According to PW91, Zn3As2 in Pn-3m (at 1.5 GPa) (remark: doubtful) has a density of states within about 0.2 eV of the Fermi level of 0.162 states/eV per atom.